Calculated properties

With RPBE//r2SCAN+rVV10, we obtain for W(110), with half a layer of O in threefold hollows (2×1), after adsorbing 7.1 Cl per nm² (1.13 nm² cell) (remark: a rebuilt layer, which a real surface needn't reach; r2SCAN+rVV10 missed its lab check on level shifts) a work function of 4.53 eV and a change in work function from the unmodified surface of -0.32 eV. With rev-vdW-DF2, we obtain for an adsorbed layer of CO on Al-terminated NiAl(100) (supercell area of 1.0 nm²) a work function (1.0 per nm²) of 4.33 eV, a mean Bader charge per adsorbate (1.0 per nm²) of -2.64 e, a work function (3.0 per nm²) of 4.60 eV, a mean Bader charge per adsorbate (3.0 per nm²) of -2.58 e, a work function (4.0 per nm²) of 4.81 eV and a mean Bader charge per adsorbate (4.0 per nm²) of -2.56 e. Calculations on a free-standing 1.88 nm thick (112) film of Al3 Hf1 in I4/mmm (D022-type, 8 atomic planes) with RPBE on rescaled r2SCAN geometries (remark: this method missed its lab check on elements' work functions) yield a work function of 3.88 eV. Calculations on an adlayer of vtms on Al/Cu-terminated η2-CuAl(001) (axes b < c < a) (1.23 nm² cell, vtms: vinyltrimethylsilane, SiC5H12) with rev-vdW-DF2 yield a work function (3.2 per nm²) of 4.51 eV and a mean Bader charge per adsorbate (3.2 per nm²) of -1.30 e. Calculations on a free-standing 0.79 nm diameter [0001] nanowire of Ti in P63/mmc (13 atoms per repeat) with PBEsol on rescaled r2SCAN geometries (remark: this method missed its lab check on elements' work functions; partly reconstructed from the ideal cut) yield a work function of 3.46 eV. Calculations on a free-standing 0.76 nm thick (111) film of CoSi in P213 (12 atomic layers, unlike faces with the top one Co-terminated and cut 0.71 Å above the next Si layer, with 3 H atoms/nm² adsorbed in an ordered layer on the top face) with PBEsol on rescaled r2SCAN geometries (remark: this method missed its lab check on elements' work functions) yield a work function (mean of the top and bottom faces) of 4.85 eV. With DFT (r2SCAN), we obtain for a free-standing 1.24 nm thick (010) film of Si2 Ti1 in Fddd (18-atomic-layer slab, a shortest and c longest, Si termination on both sides, each cut 0.72 Å above the next Ti plane, ordered H overlayer adsorbed on the top side at a coverage of 4.9 atoms nm⁻²) (remark: this method missed its lab check on elements' work functions) a work function (mean of the top and bottom faces) of 4.48 eV. With rev-vdW-DF2, we obtain for an adlayer of CH3 on Rh(100) (1.16 nm² cell) a work function (6.9 per nm²) of 4.80 eV, a mean Bader charge per adsorbate (6.9 per nm²) of -0.15 e, a work function (8.6 per nm²) of 4.66 eV, a mean Bader charge per adsorbate (8.6 per nm²) of -0.17 e, a work function (10.3 per nm²) of 4.63 eV and a mean Bader charge per adsorbate (10.3 per nm²) of -0.16 e. Calculations on an adlayer of atomic P on Al-terminated Ni2Al3(10-11) (1.21 nm² cell) with rev-vdW-DF2 yield a work function (5.0 per nm²) of 5.08 eV, a mean Bader charge per adsorbate (5.0 per nm²) of -1.90 e, a work function (6.6 per nm²) of 5.26 eV, a mean Bader charge per adsorbate (6.6 per nm²) of -1.66 e, a work function (8.3 per nm²) of 5.18 eV and a mean Bader charge per adsorbate (8.3 per nm²) of -1.41 e. Calculations on the clean Au(111) surface after uptake of 13.7 O atoms/nm² (0.87 nm² supercell) with rev-vdW-DF2//r2SCAN+rVV10 (remark: a rebuilt layer, which a real surface needn't reach; r2SCAN+rVV10 missed its lab check on level shifts) yield a work function of 6.35 eV and a change in work function from the unmodified surface of 0.90 eV. Calculations on a free-standing 0.8 nm thick (100) film of Al2 Cu1 in I4/mcm (8-layer slab, Al-terminated on both sides, outermost Al–Al interlayer spacing 1.09 Å before relaxation, ordered Cl adlayer on the top surface at 3.5 atoms/nm²) with RPBE on rescaled r2SCAN geometries (remark: this method missed its lab check on elements' work functions) yield a work function (mean of the top and bottom faces) of 4.85 eV.